Calculated properties

HISS gives LaNiAgSi2 [P4/nmm] a N(E) within ~0.2 eV of E_F of 0.251 states/eV per atom.
DFT (r2SCAN) predicts that the (100) surface of Rb2CrCl4 (rubidium tetrachlorochromate(II)) [I4/mmm] (7.4 Å film) has a maximum local spin moment of 3.611 μ_B.
SG4 predicts that the (100) surface of MgCu5 [C2/m] (15.5 Å film) has a N(E) within ~0.2 eV of E_F of 0.302 states/eV per atom.
mBJ gives Ca substituting for Mg in NiAs-type MgTe [P63/mmc] (1 in 24) a computed widest band gap in the vicinity of the Fermi level of 1.624 eV and a computed gap between the highest occupied and lowest unoccupied levels of 1.624 eV. Experiment gives undoped MgTe (phase not stated) a band gap of 3.49 eV.
DFT (r2SCAN) gives a Cd-on-In substitution (Cd(In)) (site 1 of 2) in Pd12In3Sn [P4/mmm] (1 in 6) a lattice constant a of 4.003 Å, a cell parameter along the c axis of 15.96 Å, a mean dopant–neighbour distance over the 12 closest atoms of 2.833 Å and a per-atom volume change ΔV/V_0 of -0.073 %.
hybrid DFT (HSE06) predicts that Sc2ZrN2 (11-20) [R-3m] (6.4 Å film) (remark: doubtful: it includes the strain energy of another functional's geometry) has a surface energy of 2.12 J m⁻².
hybrid DFT (HSE06) predicts that a neutral vanadium vacancy defect (Va(V)) in BaV2O6 (barium metavanadate) [C2/m] (27-atom cell) has a computed gap between the highest occupied and lowest unoccupied levels of 0.622 eV, a total spin moment per cell of 1 μ_B and a maximum local spin moment of 0.660 μ_B.
hybrid DFT (HSE06) predicts that the (110) surface of TaNbMoMn [P4mm] (6.6 Å film) (remark: doubtful) has a spin polarization near E_F of -19.08 %.